Simulation summary

Calculations on a substitutional iron impurity at the zinc site (FeZn) in cubic ordered Mg0.125Zn0.875Se (F-43m, No. 216) (an ordered alloy, on the 24g site with 4 Se neighbours at a mean 2.46 Å) with r2SCAN meta-GGA yield an iron Bader net charge at a total defect charge of +1 of 1.14 e and an iron Bader net charge at a total defect charge of 0 of 0.98 e.
With r2SCAN meta-GGA, we obtain for a substitutional iron impurity at the silicon site (FeSi) in tetragonal ZrSiO4 (I4_1/amd, No. 141) an iron Bader net charge at a total defect charge of +2 of 1.92 e, an iron Bader net charge at a total defect charge of +1 of 1.89 e, an iron Bader net charge at a total defect charge of 0 of 1.84 e, an iron Bader net charge at a total defect charge of -1 of 1.77 e and an iron Bader net charge at a total defect charge of -2 of 1.42 e.